Computed values

formula & space group & case & theory & remark & formation energy [eV/atom] \\
\hline
Ag2Te2S & C2/m & - & DFT (LDA) & doubtful: it includes the strain energy of another functional's geometry & 0.01 \\
RuIrO4 & I41md & - & SevenNet-0 (machine-learned potential) & - & -0.92 \\
Ni3Au2In2 & R-3m & - & MACE-MPA-0 (machine-learned potential) & - & -0.06 \\
Cu2CdSiS2Se2 & Fmm2 & - & DFT-r2SCAN & - & -0.56 \\
Hf5Si4 & P41212 & - & DFT-PBEsol & - & -0.87 \\
ZrW2Mo3N6 & P312 & - & DFT-PBEsol & - & -0.72 \\
Cr2PdTe6 & P-31m & two-dimensional (2D) nanosheet, layer count 1 & DFT-HSE06 & doubtful: it includes the strain energy of another functional's geometry & -0.36 \\
Cu4Zn2SnGeSeS3Te4 & Cm & - & PET-OMat-S (machine-learned potential) & - & -0.28 \\